Compound	Symmetry	System	Theory	Remark	Result
AuLaSSrTe2	Cmcm	+1.6% biaxial strain parallel to (001)	HSE06 hybrid DFT	-	calculated E_gap 1.43 eV
Cu2Lu	Fd-3m	-	SevenNet-l3i5 (machine-learned potential)	without LO-TO splitting	highest optical phonon frequency at Γ 222 cm^-1